Simulation summary

Compound  Space group  System  Theory  Remark  Result
HfVO4  Pmc21  +1% uniaxial strain along [001], other dimensions held  LDA  -  avg. NN distance rNN 1.855 Å; shortest Hf nearest-neighbour distance 1.906 Å; longest Hf–X distance (X = first-shell neighbor) 2.091 Å
MoCr3O12  No. 107  keeping the W3MoO12 lattice  LDA  doubtful  avg. NN distance rNN 1.741 Å; d_avg (Cr site to first-shell neighbours) 1.876 Å
B27 TiSi  -  ε = +1.6% along [010], all other strain components zero  r2SCAN  -  avg. NN distance rNN 2.491 Å; shortest Si nearest-neighbour distance 2.410 Å; longest Si–X distance (X = first-shell neighbor) 2.752 Å
Al3Ti  No. 139  keeping the HfAl3 lattice  r2SCAN  -  avg. NN distance rNN 2.810 Å; mean Ti-site bond distance (CN = 12) 2.880 Å